Simulation summary

Task: estimate the SG4 result for HgZn2S2Te (space group Imm2, no. 44) (remark: doubtful: it includes the strain energy of another functional's geometry).
Answer: formation energy from the elements -0.41 eV per atom

Task: estimate the r2SCAN result for Sb replacing Si (SbSi) in HfGe2SiO8 (space group Pm, no. 6) (1/4 substitution).
Answer: computed largest energy gap near the Fermi level 2.249 eV and computed ε(lowest unoccupied) − ε(highest occupied) 0.000 eV

Q: What does PBEsol give for Mg6RhAg2(10-10) (space group P-3m1, no. 164) (film thickness 8.0 Å)?
A: The WF is 3.75 eV.

Task: estimate the HISS+SOC result for Pb4SnS4Se(010) (space group Imm2, no. 44) (film thickness 5.9 Å).
Answer: computed lowest direct bandgap 1.827 eV

Q: What does PBEsol give for NiAgCu2(11-20) (space group R3m, no. 160) (film thickness 6.6 Å)?
A: The magnetic moment per atom is 0.09 μ_B/atom.

Task: estimate the PBEsol+DMFT result for Zn replacing Mn (ZnMn) in Hf2MnFeIr2Al2 (space group P-4m2, no. 115) (1/4 substitution).
Answer: largest screened d-shell local moment in the paramagnetic phase 2.665 μB and largest instantaneous d-electron local moment 3.010 μB

Q: What does rVV10 give for vanadium replacing Mo (site 2 of 3) in ordered W0.25Mo0.75S0.5Se1.5 (space group Pm, no. 6) (1/6 substitution) (remark: doubtful: the moment doesn't fit the electron count, so bands are partly filled on this k-mesh)?
A: The M_tot per cell is 0.656 μB and the maximum spin magnetic moment on a single atom is 0.285 μB.

Task: estimate the PBEsol result for Sr2CoPtO6 (space group I4/m, no. 87).
Answer: magnetic moment per atom 0.29 μ_B/atom

Task: estimate the r²SCAN+D4 result for BiSb3SeTe5 (space group Cm, no. 8).
Answer: effective mass of electrons 0.14 m_e

Q: What does PBEsol give for a slab model of the (100) surface of La2ScGe2 (roughly 8 angstroms thick, using the ordered phase's crystallographic axes)?
A: The WF is 2.63 eV.

Task: estimate the PBEsol result for Mn2NiAl3 (space group P4/mmm).
Answer: bulk modulus B0 150 GPa

Q: What does HSE06 give for In replacing Sn (InSn) (site 2 of 2) in ordered Hg0.5Zn0.5SnSb2 (space group I-4, no. 82) (1/8 substitution)?
A: The computed ε(lowest unoccupied) − ε(highest occupied) is 0.000 eV.

Q: What does r2SCAN give for HfTa5W6(001) (space group Immm, no. 71) (film thickness 20.5 Å)?
A: The WF is 4.91 eV.

Task: estimate the rVV10 result for Ti replacing Cu (TiCu) in CuSiO3 (copper metasilicate) (space group Pmma, no. 51) (1/6 substitution) (remark: not the ground state).
Answer: M_tot per cell 3 μB and maximum spin magnetic moment on a single atom 0.525 μB

Task: estimate the r²SCAN+rVV10 result for RhAuSn2 (space group P-3m1, no. 164) (remark: doubtful: it includes the strain energy of another functional's geometry).
Answer: formation energy from the elements -0.37 eV per atom

Q: What does TASK give for MgScNiCu(110) (space group F-43m, no. 216) (film thickness 6.6 Å)?
A: The computed bandgap is 0.00 eV.

Task: estimate the PBEsol result for Mg6Si2N (space group Fm-3m).
Answer: DOS near EF (about ±0.4 eV) 0.351 states/eV per atom

Task: estimate the r2SCAN result for Ru2Co2NiAl5 (space group Amm2, no. 38).
Answer: unit-cell edge length a 2.978 Å, b lattice parameter 4.054 Å, c lattice constant 20.31 Å, density ρ 6.958 g cm⁻³, average nearest-neighbour interatomic distance 2.470 Å and minimum distance between any two atoms 2.418 Å

Q: What does LDA give for S substituting for N (site 3 of 6) in ZrTiN2 (space group P4mm) (1 in 24)?
A: The DOS near EF (about ±0.4 eV) is 0.415 states/eV per atom.

Task: estimate the HISS result for Mn replacing Cr (MnCr) in CrAl3 (space group I4/mmm, no. 139) (1/8 substitution).
Answer: DOS near EF (about ±0.4 eV) 0.205 states/eV per atom, spin polarization near the Fermi level -2.26 %, M_tot per cell 0.123 μB and maximum spin magnetic moment on a single atom 4.046 μB

Q: What does PBEsol give for the (11-20) surface of MgTi5 (space group P-6m2) (8.8 Å film)?
A: The surface energy σ is 1.78 J/m2.

Task: estimate the HSE06 result for a neutral Si vacancy (site 2 of 2) in Ta2MoSi2C5 (space group P3m1) (40-atom cell, from the pure elements) (remark: doubtful: it includes the strain energy of another functional's geometry).
Answer: E_form 4.72 eV

Q: What does PBEsol give for Ba8CaSe3Te6 (space group P31m)?
A: The effective mass of electrons is 0.36 m_e.

Q: What does r2SCAN give for W2MoCo3 (space group Pmm2, no. 25)?
A: The DOS near EF (about ±0.2 eV) is 1.082 states/eV per atom.

Q: What does r2SCAN give for Nb4Si4BiSb3 (space group I4mm)?
A: The formation energy from the elements is -0.39 eV per atom.

Q: What does LDA give for MgNi2In4(10-11) (space group R-3m, no. 166) (film thickness 3.7 Å) (remark: doubtful)?
A: The DOS near EF (about ±0.2 eV) is 0.549 states/eV per atom.

Task: estimate the HSE12s result for a slab model of the (110) surface of ordered Mg0.8Zn0.2Ag (~9 Å thick).
Answer: computed bandgap 0.00 eV

Q: What does PBEsol give for Co replacing Ge (CoGe) in Hf5Ge3 (space group P6_3/mcm, no. 193) (1/12 substitution) (remark: doubtful)?
A: The substitution energy is 1.68 eV.

Q: What does rev-vdW-DF2 give for the (10-11) surface of La2Pd6Sn (space group P-3m1) (7.7 Å film)?
A: The surface energy σ is 1.17 J/m2.

Task: estimate the rVV10 result for cubic zirconium trialuminide.
Answer: computed bandgap 0.00 eV
As measured, ZrAl3 (tetragonal, I4/mmm) has a band gap of 0 eV (a metal, no gap).

Task: estimate the HISS result for Pb6Se5Te(010) (space group C2/m, no. 12) (film thickness 13.1 Å).
Answer: computed lowest direct bandgap 1.636 eV

Q: What does HSE06 give for La2NiGa6(110) (space group Fm-3m, no. 225) (film thickness 9.4 Å)?
A: The WF is 3.91 eV.